DFT results

1. ZnInGaO4 in R3m, Fe on Ga's site, ordered model, neutral, 5 unpaired electrons: DFT-PBEsol nearest-neighbor Fe–O distance (3 O atoms) 1.93 Å, Fe–O stretching force constant for the 3 nearest O neighbors 7.2 eV/Å², separation between iron and its 4th closest neighboring oxygen atom 1.99 Å, Fe–O stretching force constant for the 4th nearest O atom 3.9 eV/Å², separation between iron and its 5th closest neighboring oxygen atom 2.02 Å, Fe–O stretching force constant for the 5th nearest O atom 3.5 eV/Å²
2. monoclinic gallium oxide, Fe substitutional on Ga, oct. Ga site, charge state 0, 2S = 5: DFT-r2SCAN nearest-neighbor Fe–O distance (2 O atoms) 1.95 Å, Fe–O stretching force constant for the 2 nearest O neighbors 6.5 eV/Å², distance between Fe and its 3rd closest O neighbor 1.96 Å, Fe–O bond-stretching force constant k (3rd closest O atom) 5.9 eV/Å², separation between iron and its 4th closest neighboring oxygen atom 2.06 Å, Fe–O stretching force constant for the 4th nearest O atom 2.9 eV/Å²